Simulation summary

[r2SCAN on r2SCAN+rVV10 geometries] a free-standing (111) film of 6 cation layers cut from monoclinic (P21/c) ZrO2, bare, doped with 1 Al for Zr and 1 interstitial H per 49 Å² cell, dopants in the outermost cation layer (remark: the same calculation in r2SCAN+rVV10 missed its lab check; includes a lasting rearrangement of the host): solute segregation energy E_segr from the film's mid-thickness (negative for favourable segregation) = -0.932 eV per Al
[PBEsol on r2SCAN+rVV10 geometries] slab model of the orthorhombic Pca21 HfO₂ (111) surface (free-standing, 6 cation layers), polar axis [001], 1×2 slab with 2 OH⁻ added to the positively poled face and 2 H⁺ to the negatively poled face, 2 Hf replaced by Al and 1 O removed per 90 Å² cell, Al in the outermost cation layer of the negatively poled face (remark: the same calculation in r2SCAN+rVV10 missed its lab check; includes a lasting rearrangement of the host): solute segregation energy E_segr from the film's mid-thickness (negative for favourable segregation) = -1.023 eV per Al